DFT results

[r²SCAN] Pt₆BBi₂ in C2/m: states at the Fermi level = 0.42 per eV per atom
[r²SCAN+rVV10] MnGeAsO in P4/nmm: interband ε2 (3 eV) = 9.5, interband ε2 (5 eV) = 7.6
[r²SCAN] Pd₇Sb in Fm3̄m: elastic constant (C11) = 194 GPa, elastic constant (C12) = 166 GPa, elastic constant (C44) = 60.9 GPa
[r²SCAN+rVV10] Ca2YSe3 in P-3m1: shear modulus = 42.1 GPa, Young's modulus = 103 GPa, Poisson ratio = 0.23, density = 4.53 g/cm³, hydrostatic bulk modulus = 63.8 GPa, universal anisotropy index = 0.86
[r²SCAN] Rh₄CrTi₅ in P4/mmm: states at the Fermi level = 0.86 per eV per atom
[r²SCAN] RhAlLi₄O₆ in C2: states at the Fermi level per eV per atom of its element (Al 3p) = 0.009, states at the Fermi level per eV per atom of its element (Rh 4d) = 1.14, states at the Fermi level per eV per atom of its element (O 2p) = 0.17
[r²SCAN+U shifted to the HSE06 gap] Sr3Ca5Mn7TiO24 in Cm: refractive index at 589 nm (nearly perpendicular to the bc plane) = 2.82, refractive index at 589 nm (along b) = 2.82, refractive index at 589 nm (at 4° from c) = 2.87
[r²SCAN] CoNiAs in Amm2: resistivity times mean free path along worst axis = 48.6 ×10⁻¹⁶ Ω m²
[r²SCAN] FePa₂Th in Cmcm: colour CIELAB (L*) = 85, colour CIELAB (a*) = 1, colour CIELAB (b*) = 0.00, colour CIELAB (C*) = 1
[r²SCAN] Ni₆CoFe in P4/mmm: nearest neighbours (Co–Ni) = 2.47 Å, nearest neighbours (Ni–Ni) = 2.47 Å, nearest neighbours (Fe–Ni) = 2.48 Å
[r²SCAN+rVV10] ScCdRbCl₆ in P3̄1c: energy above hull = 25 meV/atom, cohesive energy = 3.70 eV/atom, density = 2.79 g/cm³
[r²SCAN + spin-orbit coupling] In₃BiS₄ in Cc: r2SCAN gap with the coupling = 0.78 eV